Computed values

NaCl-type CaSe was studied in PET-OMAD-S (machine-learned potential), where its highest zone-centre vibration of the computed cell equals 191.8 cm⁻¹. BePbZnCdS4 (I-4) was studied in HSE06, where its highest zone-centre vibration of the computed cell equals 496.0 cm⁻¹. Ga2AlIn5N8 (P1) was studied in r²SCAN, where its highest zone-centre vibration of the computed cell equals 671.5 cm⁻¹ and its energy of mixing from GaAl3N4 and GaIn3N4 in the Pmn21 structure equals 14.71 meV/atom. CaSn2Se2S (Amm2) was studied in r²SCAN, where its highest zone-centre vibration of the computed cell equals 209.4 cm⁻¹. Na2HgCl4 (Cmmm) was studied in BEEF-vdW, where its highest zone-centre vibration of the computed cell equals 195.4 cm⁻¹. Within PBEsol, ZnTe (Pnma) (remark: doubtful: the cell may not be fully relaxed) is found to have a highest zone-centre vibration of the computed cell of 210.8 cm⁻¹. YLuZnIn (I-4m2) was studied in PET-OMat-S (machine-learned potential), where its highest zone-centre vibration of the computed cell equals 176.1 cm⁻¹ and its energy of mixing from Y2ZnIn and Lu2ZnIn in the Fm-3m structure equals 2.504 meV/atom. Within PBEsol, ordered Ba0.5Sr0.5F (C2/m) is found to have a highest zone-centre vibration of the computed cell of 280.8 cm⁻¹. Within HSE06, Rb2CrF5 (P4/mmm) (+4.5% biaxial strain in the (001) plane) is found to have a highest zone-centre vibration of the computed cell of 617.9 cm⁻¹, a largest spin moment on one atom of 2.570 μB, an energy relative to the unstrained cell of 9.891 meV/atom and a mean in-plane stress, positive in tension of 1.671 GPa. NaSr2InI2Br4 (P1) was studied in r²SCAN, where its highest zone-centre vibration of the computed cell equals 143.8 cm⁻¹ and its energy of mixing from NaSr2InBr6 and NaSr2InI6 in the R3 structure equals 5.868 meV/atom. Within PET-MAD-S 1.6+D3(BJ) (machine-learned potential), HfNBr (Pmmn) is found to have a highest zone-centre vibration of the computed cell of 749.6 cm⁻¹. Within PBEsol, Si6GeC5 (P31m) is found to have a highest zone-centre vibration of the computed cell of 802.9 cm⁻¹ and an energy of mixing from SiC and SiGe in the P63mc structure of 202.6 meV/atom. CsAlC2S2O4 (P-1) was studied in HSE06, where its highest zone-centre vibration of the computed cell equals 1524 cm⁻¹. Within r²SCAN, Li3RhO4 (Cmmm) (under biaxial strain of +2% in the (010) plane) is found to have a highest zone-centre vibration of the computed cell of 683.0 cm⁻¹, a largest spin moment on one atom of 0.938 μB, an energy relative to the unstrained cell of 3.720 meV/atom and a mean in-plane stress, positive in tension of 3.263 GPa. InGaAlSb2As (Cc) was studied in PBEsol, where its highest zone-centre vibration of the computed cell equals 329.8 cm⁻¹, its energy of mixing from InGaAlAs3 and InGaAlSb3 in the Cc structure equals 5.877 meV/atom and its hole mass (harmonic mean over directions) equals 0.061 m_e. Within HSE06+D3, YHTeSe (Pm) is found to have a highest zone-centre vibration of the computed cell of 2405 cm⁻¹ and an energy of mixing from YHSe2 and YHTe2 in the P21/m structure of 23.68 meV/atom. ordered Zn0.75Cd0.25Te (Amm2) was studied in r²SCAN, where its highest zone-centre vibration of the computed cell equals 184.3 cm⁻¹ and its energy of mixing from ZnTe and CdTe in the P42/mnm structure equals 12.56 meV/atom. Within SevenNet-l3i5 (machine-learned potential), YSc2InP (P4/mmm) is found to have a highest zone-centre vibration of the computed cell of 489.0 cm⁻¹. VFe5 (P2/m) was studied in PET-OMat-S (machine-learned potential), where its highest zone-centre vibration of the computed cell equals 305.4 cm⁻¹. Within HSE06, LaTaO4 (C2/c) is found to have a highest zone-centre vibration of the computed cell of 814.9 cm⁻¹. Within PET-OMAD-S (machine-learned potential), RuWO4 (I41md) is found to have a highest zone-centre vibration of the computed cell of 844.7 cm⁻¹. Within SevenNet-0 (machine-learned potential), HfVO4 (I41md) is found to have a highest zone-centre vibration of the computed cell of 735.9 cm⁻¹. Within MACE-MPA-0 (machine-learned potential), GaZrN2 (C2/m) is found to have a highest zone-centre vibration of the computed cell of 504.0 cm⁻¹. Within HSE06, BaPbLu4O8 (Amm2) is found to have a highest zone-centre vibration of the computed cell of 577.8 cm⁻¹. Within HSE06, Zn2Cd3S2Te3 (Imm2) is found to have a highest zone-centre vibration of the computed cell of 288.0 cm⁻¹ and an energy of mixing from Cd5S2Te3 and Zn5S2Te3 in the Imm2 structure of -2.549 meV/atom. Cd3HgSb4AsP3 (Cm) was studied in MACE-MPA-0 (machine-learned potential), where its highest zone-centre vibration of the computed cell equals 234.1 cm⁻¹ and its energy of mixing from Cd3HgSb4As4 and Cd3HgSb4P4 in the R3m structure equals -1.455 meV/atom. Within r²SCAN, PbZn3TeSSe2 (Cm) is found to have a highest zone-centre vibration of the computed cell of 274.0 cm⁻¹. Na3H2F (P-3m1) was studied in r²SCAN, where its highest zone-centre vibration of the computed cell equals 955.5 cm⁻¹. Within PBEsol, BaSrSeSO8 (P3m1) is found to have a highest zone-centre vibration of the computed cell of 1140 cm⁻¹. NiO (R-3m) (uniaxial [11-20] strain of -1.5%) was studied in HSE06, where its highest zone-centre vibration of the computed cell equals 559.6 cm⁻¹, its largest spin moment on one atom equals 1.698 μB, its energy relative to the unstrained cell equals 1.789 meV/atom and its uniaxial stress, positive in tension equals -4.107 GPa. In experiments on unstrained NiO (rhombohedral, R-3m), the ordered moment is 2 μB (for Ni, neutron diffraction). Within PET-MAD-S 1.6 (machine-learned potential), ZrWSn2Se3S5 (P1) (remark: doubtful: the cells may differ in a second way, such as a distortion that only some of them made, so their differences needn't come from the stated change) is found to have a highest zone-centre vibration of the computed cell of 355.0 cm⁻¹. Li2PbGeTeS2Se (Cm) was studied in r²SCAN, where its highest zone-centre vibration of the computed cell equals 384.0 cm⁻¹.